r2SCAN run on Sc-Ni-In compound Sc₂Ni₂In (space group No. 127) finished: heat of formation = -0.53 eV/atom
r2SCAN run on Hg₇Ga₁₁Ge₇P₂₅ (space group No. 1) finished: mean atomic volume = 21.4 A^3/atom
r2SCAN+U run on NaVF₃ (sodium vanadium fluoride) (space group No. 148) finished: magnetic moment = 0.00 μB per atom
HSE06 run on BePdF6 (space group P-1) finished: calculated energy gap = 3.60 eV
the free ion's multiplets run on Sr₂EuSbO₆ (space group No. 225) finished: theoretical free-ion effective moment per f ion at 300 K = 3.1 μB
r2SCAN run on CsErO(OH)₂ (space group No. 36) (remark: 4f moments left out) finished: magnetic moment = 0.00 μB per atom
r2SCAN run on Cs2As4O7 (space group C2) finished: calculated energy gap = 3.72 eV
r2SCAN run on LuZrOsZn (space group P4/nmm) finished: G-modulus = 52 GPa, tensile modulus = 138 GPa
an optimally tuned hybrid with spin-orbit coupling run on Mg₂PoTe (space group No. 122) finished: calculated energy gap = 2.76 eV
r2SCAN run on Rb₂CaTiF₆ (rubidium calcium titanium fluoride) (space group No. 225) finished: maximum magnetic moment on an individual atom = 1.39 μB, spontaneous magnetization = 0.14 T, energetic preference for ferromagnetism over the lowest-lying alternative ordering = 0.0 meV per magnetic atom
PBE run on CsMgBi (space group P63/mmc) finished: volumetric mass density = 4.55 g/cm3, cohesive energy Ec = 1.96 eV/atom
r2SCAN run on NiAuGe2 (space group P-3m1) finished: volumetric mass density = 10.28 g/cm3, decomposition energy ΔEd (compound minus competing phases) = 42 meV per atom, cohesive energy Ec = 4.05 eV/atom, Fermi-level density of states = 0.41 per eV per atom
r2SCAN run on RbCuO (rubidium copper oxide) (space group No. 139) finished: calculated Eg^dir = 1.51 eV
r2SCAN run on FeCoAs (iron cobalt arsenide) (space group No. 189) finished: mean atomic volume = 12.5 A^3/atom
r2SCAN run on Zr₂As (zirconium arsenide) (space group No. 140) finished: magnetic moment = 0.00 μB per atom
r2SCAN+rVV10 run on Na₃AsS₃ (space group No. 221) finished: magnetic moment = 0.00 μB per atom